Calculated properties

Formula & System & Theory & Remark & Result \\
\hline
the reaction HI* → H* + I* on Rh(111) precovered with 1.9 (Cp) per nm² & 1.57 nm² cell & harmonic transition-state theory on optB88-vdW//rev-vdW-DF2 & the same calculation in rev-vdW-DF2 missed its lab check on clean surfaces' barriers; any barrier to entering the layer is left out; the saddle is mainly another motion than the bond's breaking & log10(s$_r$) at 300 °C, with s$_r$ the reactive sticking coefficient without blocking by the layer 0.0 \\
surface reaction (CH$_3$)$_3$CNH$_2$_ads → CH$_3$C(CH$_2$)(CH$_3$)NH$_2$_ads + H_ads on Ru(0001) with 2.9 × 10¹⁴ cm⁻² of preadsorbed PF$_3$ & simulation cell of 1.02 nm² in the surface plane & harmonic transition-state theory on optB88-vdW//rev-vdW-DF2 & the same calculation in rev-vdW-DF2 missed its lab check on clean surfaces' barriers; any barrier to entering the layer is left out; may be too fast, as any rise to the separated fragments isn't counted & log10(s$_r$) at 300 °C, with s$_r$ the reactive sticking coefficient without blocking by the layer 0.0 \\
the reaction H2O* → OH* + H* on Si-terminated tetragonal WSi2(112) precovered with 14.5 O per nm² & 1.24 nm² cell & harmonic transition-state theory on RPBE//rev-vdW-DF2 & the layer has a lower arrangement that the search missed; the surface itself rearranges; the layer rearranges into a higher form than its reference, and a lower one may exist; may include a further rebuilding of the surface; any barrier to entering the layer is left out; only an estimate, as no saddle converged & log10(s$_r$) at 300 °C, with s$_r$ the reactive sticking coefficient without blocking by the layer -9.7 \\
the reaction AlI* → Al* + I* on Al/Co-terminated CoAl(110) precovered with 6.6 O per nm² & 0.91 nm² cell & harmonic transition-state theory on rev-vdW-DF2 & this method missed its lab check on clean surfaces' barriers; any barrier to entering the layer is left out & log10(s$_r$) at 300 °C, with s$_r$ the reactive sticking coefficient without blocking by the layer 0.0 \\
elementary step Al(C$_2$H$_5$)$_3$* → Al(C$_2$H$_5$)$_2$* + C$_2$H$_5$* over the Al termination of RuAl(100) in the presence of preadsorbed chlorine (5.6 atoms/nm²) & simulation cell of 1.07 nm² in the surface plane & harmonic transition-state theory on optB88-vdW//rev-vdW-DF2 & the same calculation in rev-vdW-DF2 missed its lab check on clean surfaces' barriers; the search may have missed a lower arrangement of the layer; any barrier to entering the layer is left out; may be too fast, as any rise to the separated fragments isn't counted & log10(s$_r$) at 300 °C, with s$_r$ the reactive sticking coefficient without blocking by the layer 0.0 \\
the reaction Ni(tmeda)Cl2* → NiCl2* + tmeda* on Ni/Si-terminated NiSi(111) precovered with 2.6 N(CH3)2 per nm² & 1.54 nm² cell, tmeda: tetramethylethylenediamine & harmonic transition-state theory on r2SCAN+rVV10//rev-vdW-DF2 & the same calculation in rev-vdW-DF2 missed its lab check on clean surfaces' barriers; the path may rise further; any barrier to entering the layer is left out; only an estimate, as no saddle converged; may be too fast, as any rise to the separated fragments isn't counted; may be bound too weakly, as this method favours another spin & log10(s$_r$) at 300 °C, with s$_r$ the reactive sticking coefficient without blocking by the layer -1.4 \\
the reaction MoO2Cl2* → MoOCl2* + O* on Mo(321) precovered with 12.6 NH per nm² & 1.11 nm² cell & harmonic transition-state theory on rev-vdW-DF2 & this method missed its lab check on clean surfaces' barriers; the barrier may be far too high, as the path may not begin at the reactant's lowest pose; the layer rearranges into a higher form than its reference, and a lower one may exist; the barrier may be far too high, as the top wasn't joined to the reactant; no saddle, as the path falls straight to the products; may be too fast, as any rise to the separated fragments isn't counted & log10(s$_r$) at 300 °C, with s$_r$ the reactive sticking coefficient without blocking by the layer 0.0 \\
SiCl$_4$* → SiCl$_3$* + Cl* on Si-terminated NbSi$_2$(10$\bar{1}$2) with 9.1 Cl nm⁻² preadsorbed & simulation cell of 1.53 nm² in the surface plane & harmonic transition-state theory on RPBE//rev-vdW-DF2 & the layer has a lower arrangement that the search missed; the barrier may be too high, as the path starts above the reactants' lowest state; the surface itself rearranges; counts from the reactant's rearranged layer; the top may be too high, as its layer is in a higher form than the reactant's; the search may have missed a lower arrangement of the layer; may include a further rebuilding of the surface; the barrier may be too low, as DFT didn't follow the whole path; may be too fast, as any rise to the separated fragments isn't counted & log10(s$_r$) at 300 °C, with s$_r$ the reactive sticking coefficient without blocking by the layer -30.3 \\
dissociation of adsorbed Ir(hfac)(CO)$_2$ into adsorbed Ir(hfac)(CO) and adsorbed CO on Ir(111) carrying 11.2 preadsorbed Al atoms per nm² & 1.61 nm² cell, hfac: hexafluoroacetylacetonate & harmonic transition-state theory on RPBE//rev-vdW-DF2 & the surface itself rearranges; the search may have missed a lower arrangement of the layer; may be too fast, as any rise to the separated fragments isn't counted & log10 of the reaction probability per gas-surface collision at 300 °C 0.0 \\
reaction Cu(hfac)(cod)* → Cu(cyclo[CCH2CH2CHCHCH2CH2CH])(hfac)* + H* on Al-terminated θ-CuAl2(001) precovered with 1.6 hfac per nm² & 1.83 nm² cell, cod: 1,5-cyclooctadiene, hfac: hexafluoroacetylacetonate & harmonic transition-state theory on RPBE//rev-vdW-DF2 & the barrier may be far too high, as the path may not begin at the reactant's lowest pose; the surface itself rearranges; the layer rearranges into a higher form than its reference, and a lower one may exist; may be too fast, as any rise to the separated fragments isn't counted & log10(s$_r$) at 300 °C, with s$_r$ the reactive sticking coefficient without blocking by the layer -30.0 \\
the reaction Co(acac)3* → Co(CH3C(O)CHC(CH2)O)(acac)2* + H* on Co/Si-terminated CoSi(100) precovered with 3.8 I per nm² & 1.56 nm² cell, acac: acetylacetonate & harmonic transition-state theory on optB88-vdW//rev-vdW-DF2 & the same calculation in rev-vdW-DF2 missed its lab check on clean surfaces' barriers; the search may have missed a lower arrangement of the layer; any barrier to entering the layer is left out; may be too fast, as any rise to the separated fragments isn't counted & log10(s$_r$) at 300 °C, with s$_r$ the reactive sticking coefficient without blocking by the layer -5.9 \\
SiH$_2$Cl$_2$(ads) → SiH$_2$Cl(ads) + Cl(ads) on TaSi$_2$(10$\bar{1}$2) (Si termination, F precoverage 15.7 nm⁻²) & simulation cell of 1.53 nm² in the surface plane & harmonic transition-state theory on optB88-vdW//rev-vdW-DF2 & the same calculation in rev-vdW-DF2 missed its lab check on clean surfaces' barriers; the layer has a lower arrangement that the search missed; the surface itself rearranges; counts from the reactant's rearranged layer; the top may be too high, as its layer is in a higher form than the reactant's; the search may have missed a lower arrangement of the layer; may include a further rebuilding of the surface & log10(s$_r$) at 300 °C, with s$_r$ the reactive sticking coefficient without blocking by the layer -27.2 \\